Simulation summary

compound	symmetry	functional	remark	result
SrGa2Te4 (strontium gallium telluride)	I422	r2SCAN and r2SCAN+rVV10	signs depend on the cell's orientation	linear EO (Pockels) coefficient r41 -0.50 pm/V
SrCaAl2Si2N6	P1	r2SCAN meta-GGA	signs depend on the cell's orientation	linear EO (Pockels) coefficient r11 -1.42 pm/V; linear EO (Pockels) coefficient r13 -0.43 pm/V; linear EO (Pockels) coefficient r31 -0.37 pm/V; linear EO (Pockels) coefficient r51 -0.32 pm/V; linear EO (Pockels) coefficient r53 -0.32 pm/V; linear EO (Pockels) coefficient r52 -0.29 pm/V
Ba3SrSi8O8N8	P1	r2SCAN meta-GGA	signs depend on the cell's orientation	linear EO (Pockels) coefficient r32 0.06 pm/V; linear EO (Pockels) coefficient r43 -0.04 pm/V; linear EO (Pockels) coefficient r13 0.02 pm/V; linear EO (Pockels) coefficient r33 0.01 pm/V; linear EO (Pockels) coefficient r41 -0.01 pm/V; linear EO (Pockels) coefficient r12 0.00 pm/V
ZnGa2Se2S2	C2	r2SCAN meta-GGA	signs depend on the cell's orientation	linear EO (Pockels) coefficient r43 3.02 pm/V; linear EO (Pockels) coefficient r12 -2.96 pm/V; linear EO (Pockels) coefficient r32 2.81 pm/V; linear EO (Pockels) coefficient r61 -2.79 pm/V; linear EO (Pockels) coefficient r41 -0.22 pm/V; linear EO (Pockels) coefficient r63 -0.19 pm/V
Zn2Ge2As3P	C2	r2SCAN meta-GGA	signs depend on the cell's orientation	linear EO (Pockels) coefficient r61 2.85 pm/V; linear EO (Pockels) coefficient r12 2.77 pm/V; linear EO (Pockels) coefficient r43 -2.57 pm/V; linear EO (Pockels) coefficient r32 -2.53 pm/V; linear EO (Pockels) coefficient r41 -2.38 pm/V; linear EO (Pockels) coefficient r63 -2.25 pm/V
Ba2NdAlO5 (barium neodymium aluminum oxide)	P21	r2SCAN meta-GGA	signs depend on the cell's orientation	linear EO (Pockels) coefficient r22 5.73 pm/V; linear EO (Pockels) coefficient r61 -1.75 pm/V; linear EO (Pockels) coefficient r12 -1.68 pm/V; linear EO (Pockels) coefficient r43 -1.35 pm/V; linear EO (Pockels) coefficient r32 -1.20 pm/V; linear EO (Pockels) coefficient r52 -0.99 pm/V
HfSeS	P3m1	r2SCAN and r2SCAN+rVV10	signs depend on the cell's orientation	linear EO (Pockels) coefficient r51 -3.88 pm/V; linear EO (Pockels) coefficient r22 -2.80 pm/V; linear EO (Pockels) coefficient r33 0.90 pm/V; linear EO (Pockels) coefficient r13 0.05 pm/V
Sr4Sn4O11 (strontium tin oxide)	P1	r2SCAN meta-GGA	signs depend on the cell's orientation	linear EO (Pockels) coefficient r12 39.5 pm/V; linear EO (Pockels) coefficient r21 -38.6 pm/V; linear EO (Pockels) coefficient r22 32.1 pm/V; linear EO (Pockels) coefficient r11 -25.4 pm/V; linear EO (Pockels) coefficient r62 -18.2 pm/V; linear EO (Pockels) coefficient r61 13.4 pm/V
PbSnTe2 (lead tin telluride)	R3m	r2SCAN and r2SCAN+rVV10	signs depend on the cell's orientation	linear EO (Pockels) coefficient r33 -21.8 pm/V; linear EO (Pockels) coefficient r51 -6.45 pm/V; linear EO (Pockels) coefficient r13 -4.56 pm/V; linear EO (Pockels) coefficient r22 0.83 pm/V
WMo2Se2S4	P3m1	r2SCAN and r2SCAN+rVV10	signs depend on the cell's orientation	linear EO (Pockels) coefficient r22 0.28 pm/V; linear EO (Pockels) coefficient r33 -0.15 pm/V; linear EO (Pockels) coefficient r51 -0.13 pm/V; linear EO (Pockels) coefficient r13 -0.05 pm/V
CuAu-ordered In0.5Ga0.5P	-	r2SCAN meta-GGA	signs depend on the cell's orientation	linear EO (Pockels) coefficient r51 1.87 pm/V; linear EO (Pockels) coefficient r13 1.79 pm/V
In2Te2S	Imm2	r2SCAN and r2SCAN+rVV10	signs depend on the cell's orientation	linear EO (Pockels) coefficient r51 11.7 pm/V; linear EO (Pockels) coefficient r13 5.80 pm/V; linear EO (Pockels) coefficient r23 -3.39 pm/V; linear EO (Pockels) coefficient r42 -3.15 pm/V; linear EO (Pockels) coefficient r33 2.37 pm/V
BiGaO3 (bismuth gallium oxide)	Cm	r2SCAN meta-GGA	signs depend on the cell's orientation	linear EO (Pockels) coefficient r62 17.3 pm/V; linear EO (Pockels) coefficient r11 13.6 pm/V; linear EO (Pockels) coefficient r42 -13.5 pm/V; linear EO (Pockels) coefficient r21 12.1 pm/V; linear EO (Pockels) coefficient r33 -2.13 pm/V; linear EO (Pockels) coefficient r31 2.05 pm/V
Ti2Pt2InSb (titanium platinum indium antimonide)	I-42d	r2SCAN meta-GGA	signs depend on the cell's orientation	linear EO (Pockels) coefficient r41 1.25 pm/V; linear EO (Pockels) coefficient r63 1.23 pm/V
BaAg2SnSeS3	P1	r2SCAN and r2SCAN+rVV10	signs depend on the cell's orientation	linear EO (Pockels) coefficient r43 4.31 pm/V; linear EO (Pockels) coefficient r53 3.48 pm/V; linear EO (Pockels) coefficient r22 -2.49 pm/V; linear EO (Pockels) coefficient r11 -2.41 pm/V; linear EO (Pockels) coefficient r32 2.04 pm/V; linear EO (Pockels) coefficient r21 1.86 pm/V
Ag2HgSiSe3S	Cm	r2SCAN and r2SCAN+rVV10	signs depend on the cell's orientation	linear EO (Pockels) coefficient r33 1.30 pm/V; linear EO (Pockels) coefficient r62 -0.94 pm/V; linear EO (Pockels) coefficient r42 -0.75 pm/V; linear EO (Pockels) coefficient r21 -0.11 pm/V
half-Heusler TaIrGe	-	r2SCAN meta-GGA	signs depend on the cell's orientation	linear EO (Pockels) coefficient r41 -1.12 pm/V
sulvanite-type Cu3TaTe4	-	r2SCAN and r2SCAN+rVV10	signs depend on the cell's orientation	linear EO (Pockels) coefficient r41 1.05 pm/V
SrGe4O9	P321	r2SCAN meta-GGA	signs depend on the cell's orientation	linear EO (Pockels) coefficient r41 0.46 pm/V; linear EO (Pockels) coefficient r11 0.35 pm/V
InNbO4	Pnc2	r2SCAN meta-GGA	signs depend on the cell's orientation	linear EO (Pockels) coefficient r33 6.59 pm/V; linear EO (Pockels) coefficient r42 6.22 pm/V; linear EO (Pockels) coefficient r23 3.05 pm/V; linear EO (Pockels) coefficient r13 2.79 pm/V; linear EO (Pockels) coefficient r51 2.20 pm/V
Zr2Ni2AlSb (zirconium nickel aluminum antimonide)	I-42d	r2SCAN meta-GGA	signs depend on the cell's orientation	linear EO (Pockels) coefficient r41 -3.76 pm/V; linear EO (Pockels) coefficient r63 -3.63 pm/V
Au2(SeO3)2(SeO4)	Cmc21	r2SCAN and r2SCAN+rVV10	signs depend on the cell's orientation	linear EO (Pockels) coefficient r33 1.84 pm/V; linear EO (Pockels) coefficient r13 -1.02 pm/V; linear EO (Pockels) coefficient r23 0.58 pm/V; linear EO (Pockels) coefficient r42 0.16 pm/V; linear EO (Pockels) coefficient r51 -0.10 pm/V
hexagonal K2GeF6	P63mc	r2SCAN meta-GGA	signs depend on the cell's orientation	linear EO (Pockels) coefficient r13 -0.26 pm/V; linear EO (Pockels) coefficient r51 -0.14 pm/V; linear EO (Pockels) coefficient r33 -0.11 pm/V
AgCd2InS4	I-42m	r2SCAN and r2SCAN+rVV10	signs depend on the cell's orientation	linear EO (Pockels) coefficient r63 3.10 pm/V; linear EO (Pockels) coefficient r41 2.93 pm/V